Computed values

compound, case, theory, remark, result
bare Mo(110), "reaction Ru(tmm)(CO)3 → C7H5O3Ru* + H* (by C-H scission; Ru(tmm)(CO)3 = tricarbonyl(trimethylenemethane)ruthenium) at a full inhibitor layer of trimethoxy(propyl)silane (bound by Si(nPr)(OMe)3 → SiC5H13O2* + CH2O* + ½ H2; 2.0 per nm²), 1.54 nm² cell", r2SCAN+rVV10, an unconfirmed saddle, atoms-in-molecules (AIM) charge of the reacting C atom at the transition state -0.59 e; atoms-in-molecules (AIM) charge of the reacting H atom at the transition state -0.15 e
pristine W(110), "reaction Hf(MeCp)2Me(OMe) → C14H19HfO* + H* (by C-H scission; Hf(MeCp)2Me(OMe) = methoxo(methyl)bis(methylcyclopentadienyl)hafnium) at a full inhibitor layer of acetic acid (bound by AcOH → C2H3O2* + ½ H2; 7.4 per nm²), less one molecule per cell,, 1.48 nm² supercell", r2SCAN+rVV10, an unconfirmed saddle, atoms-in-molecules (AIM) charge of the reacting C atom at the transition state -0.07 e; atoms-in-molecules (AIM) charge of the reacting H atom at the transition state -0.23 e
pristine Cu(111), "reaction Ru(EtCp)2 → C14H17Ru* + H* (by C-H scission; Ru(EtCp)2 = bis(ethylcyclopentadienyl)ruthenium) at a full inhibitor layer of hexafluoroacetylacetone (enol) (bound by Hhfac → C5HO2F6* + ½ H2; 2.7 per nm²), less one molecule per cell,, 1.48 nm² supercell", r2SCAN+rVV10, "an unconfirmed saddle; the inhibitors move aside, over an unknown barrier", atoms-in-molecules (AIM) charge of the reacting C atom at the transition state -0.34 e; atoms-in-molecules (AIM) charge of the reacting H atom at the transition state -0.05 e
pristine Ru(0001), "reaction Ru(tmm)(CO)3 → Ru(tmm)(CO)2* + CO* (Ru(tmm)(CO)3 = tricarbonyl(trimethylenemethane)ruthenium) at a full inhibitor layer of pentanenitrile (bound by BuCN → C5H8N* + ½ H2; 2.5 per nm²), less one molecule per cell,, 1.57 nm² supercell", r2SCAN+rVV10, "an unconfirmed saddle; the inhibitors move aside, over an unknown barrier", atoms-in-molecules (AIM) charge of the reacting C atom at the transition state 0.73 e